Computed values

r²SCAN predicts that a SnInPt2Ba(010) slab (space group P21/m, No. 11) (film thickness 9.3 Å) has an avg. NN distance rNN of 2.782 Å, a slab thickness between the outermost nuclei of 7.644 Å and a minimum distance between any two atoms of 2.650 Å. r²SCAN+D3(BJ) predicts that a sheet of CrS2 (chromium disulfide) (space group R3m, No. 160) (2 ML) has an avg. NN distance rNN of 2.276 Å, a geometric thickness (center to center of the outermost atoms) of 8.986 Å and an average layer-to-layer distance of 6.075 Å. r²SCAN predicts that the (101) surface of WGe2 (space group I4/mmm) (12.3 Å film) has an avg. NN distance rNN of 2.644 Å, a slab thickness between the outermost nuclei of 11.26 Å and a minimum distance between any two atoms of 2.613 Å. GGA-PBEsol predicts that a (110) film of YMg5Ba4 (slab thickness of about 12 Å, indexed in the ordered cell, Ba atoms nearest the surface replaced with Ca) has an avg. NN distance rNN of 3.328 Å, a geometric thickness (center to center of the outermost atoms) of 8.544 Å and a substituent–host NN distance in the slab of 3.314 Å.